crystal & space group & system & functional & remark & result \\
\hline
CeAsO4 & P21/c & - & r2SCAN+U & without LO-TO splitting & highest optical phonon frequency at Γ 866 cm^-1 \\
orthorhombic Li4GeO4 & Cmcm, No. 63 & - & r2SCAN & - & slope of ω(P) for the highest-energy phonon 6.4 cm-1/GPa; Grüneisen parameter of the highest-frequency mode 0.76; min. Grüneisen γ (modes ≥ 50 cm-1) -0.1; B 91 GPa \\
orthorhombic Ca3P4 & Fdd2, No. 43 & - & r2SCAN & - & high-frequency relative permittivity 9.52; phonon contribution to the static permittivity 6.63; refractive index 3.09; double refraction 0.437; reflectance R (hν < Eg) 0.261; αel 27.6 Å³ per formula unit \\
orthorhombic SrSi2O5 & Cmce, No. 64 & electrons as charge carriers & r2SCAN + spin-orbit coupling & - & thermoelectric power (TEP) at 600 K with doping of 1e+18 per cubic centimetre -483 μV/K; thermoelectric power (TEP) at 600 K with doping of 1e+19 per cubic centimetre -288 μV/K; thermoelectric power (TEP) at 600 K with doping of 1e+20 per cubic centimetre -117 μV/K \\
monoclinic BaAgBiTe3 & P21/m, No. 11 & - & r2SCAN+rVV10 and r2SCAN & - & effective LO phonon energy ħω_LO 15 meV \\
Zn2Sn2SbP3 & C2 & - & r2SCAN + spin-orbit coupling & The undoped crystal's own electrons and holes change the coefficient by 10 μV/K or more up to 10¹⁸ per cm³ at 900 K, and the second set's often at heavier doping and lower temperature too. Those values hang on the gap, and on giving electrons and holes the same relaxation time. r2SCAN usually makes a gap too narrow. HSE06 gives these bands a gap of 1.00 eV & carrier concentration n = p in the undoped material at 600 K 1.8e+16 cm⁻³; carrier concentration n = p in the undoped material at 900 K 4.3e+17 cm⁻³ \\
orthorhombic SrLu2O4 & Pnma, No. 62 & - & r2SCAN & - & dimensionless Fröhlich coupling strength for electrons 2.45; e⁻ polaron binding energy 163 meV; polaron mass for electrons 1.2 m_0; effective LO phonon energy ħω_LO 65 meV \\
orthorhombic Na3MoO3N & Pmn21, No. 31 & - & r2SCAN & - & ωLO,max 1018 cm^-1 \\